Computed values

crystal  space group  system  functional  remark  distance from Li to C (the 3 nearest C among the neighbors of Li and of its starting site) [Å]  distance from Li to Si (the nearest Si among the neighbors of Li and of its starting site) [Å]  distance from Li to Si (the 2nd to 3rd nearest Si among the neighbors of Li and of its starting site) [Å]  distance from Li to Si (the 4th to 5th nearest Si among the neighbors of Li and of its starting site) [Å]  distance from Li to Si (the 6th nearest Si among the neighbors of Li and of its starting site) [Å]  distance from Li to Si (the 7th nearest Si among the neighbors of Li and of its starting site) [Å]
3C-SiC  F-43m  Li on C's site, charge +1, 2 unpaired electrons, Li relaxed off the site, like an interstitial beside a vacancy  PBEsol  from a small supercell, whose images affect the defect strongly  1.97  2.22  2.25  2.36  2.38  3.44